First-principles data

compound, space group, theory, resistivity at 600 K by DMFT [μΩ cm], paramagnet's Seebeck coefficient at 600 K by DMFT [μV/K]
Fe3Co, "P4/mmm, No. 123", "r2SCAN+DMFT at 600 K with a fixed double counting, paramagnetic, with an assumed rate for phonons", 69, -1